{"formula": "K2Sr2NiAs2S2", "sg": "Cmcm, no. 63", "xc": "DFT-r2SCAN", "magnetic moment per atom [μ_B/atom]": 0.0}
{"formula": "RuIrGa2", "sg": "P4/mmm, no. 123", "xc": "DFT-r2SCAN", "magnetic moment per atom [μ_B/atom]": 0.0}
{"formula": "SrIr2As2", "sg": "I4/mmm, no. 139", "xc": "r2SCAN+rVV10", "magnetic moment per atom [μ_B/atom]": 0.0}
{"formula": "FeCr2O4", "sg": "I41/amd", "lab value": "FeCr2O4 (spinel, Fd-3m): saturation moment per atom = 0.12 μB (4.2 K, at 10 kOe)", "xc": "DFT-r2SCAN", "remark": "the magnetic order is undecided", "magnetic moment per atom [μ_B/atom]": 0.1}
{"formula": "KMg2InO4", "sg": "P2/m, no. 10", "xc": "r2SCAN+rVV10", "magnetic moment per atom [μ_B/atom]": 0.0}
{"formula": "Ba3BiO5", "sg": "Pmn21", "xc": "r2SCAN+rVV10", "magnetic moment per atom [μ_B/atom]": 0.0}
{"formula": "YBiTiO6", "sg": "P312, no. 149", "xc": "r2SCAN+rVV10", "magnetic moment per atom [μ_B/atom]": 0.0}
{"formula": "Sc2Te", "sg": "P4/nmm, no. 129", "xc": "DFT-r2SCAN", "remark": "the magnetic order is undecided", "magnetic moment per atom [μ_B/atom]": 0.0}
{"formula": "Zr12CdTlC6Te4", "sg": "P-6, no. 174", "xc": "DFT-r2SCAN", "magnetic moment per atom [μ_B/atom]": 0.0}
{"formula": "K4Ti7O14", "sg": "P21, no. 4", "xc": "DFT-r2SCAN", "remark": "the magnetic order is undecided", "magnetic moment per atom [μ_B/atom]": 0.0}
{"formula": "CuSO4", "sg": "Pnma", "xc": "r2SCAN+rVV10", "magnetic moment per atom [μ_B/atom]": 0.0}
{"formula": "ordered TiTe1.5S0.5", "sg": "Pm, no. 6", "xc": "r2SCAN+rVV10", "magnetic moment per atom [μ_B/atom]": 0.0}
{"formula": "Cs3Ni2Se4", "sg": "P-1, no. 2", "xc": "DFT-r2SCAN", "remark": "the magnetic order is undecided", "magnetic moment per atom [μ_B/atom]": 0.0}
{"formula": "Sr5Rh2Bi", "sg": "I4/mcm, no. 140", "xc": "DFT-r2SCAN", "magnetic moment per atom [μ_B/atom]": 0.0}
{"formula": "Ti(IO3)4", "sg": "P-1", "xc": "r2SCAN+rVV10", "magnetic moment per atom [μ_B/atom]": 0.0}
{"formula": "3R-NbS2", "sg": "R3m", "xc": "r2SCAN+D4", "magnetic moment per atom [μ_B/atom]": 0.0}